First-principles data

## MnPt5 [P4/mmm, no. 123]
GGA-PBEsol results
remark: not the ground state
vt (polycrystal): 1.987 km s⁻¹
Debye temperature (elastic): 271.9 K

## In4Al3As2P5 [R3m, no. 160]
GGA-PBEsol results
vt (polycrystal): 2.893 km s⁻¹
Debye temperature (elastic): 333.4 K

## K2LiBi [Cmcm, no. 63]
HISS results
vt (polycrystal): 1.603 km s⁻¹
Debye temperature (elastic): 158.1 K

## CdZn5SSe5 [Pm, no. 6]
GGA-PBEsol results
vt (polycrystal): 2.236 km s⁻¹
Debye temperature (elastic): 263.3 K